First-principles data

| formula | space group | case | functional | result | experimental value |
|---|---|---|---|---|---|
| rutile SnO<sub>2</sub> | - | (001) plane strained biaxially by +1.5% | LDA | effective mass of electrons 0.20 m0 | unstrained SnO2 (P42/mnm): electron mass 0.3 m_e (density-of-states) |
| HgZn<sub>3</sub>S<sub>4</sub> | Pm | at p = 3 GPa | PBEsol | maximum first-shell bond length around zinc 2.326 angstrom; relative volume change -3.739 % | - |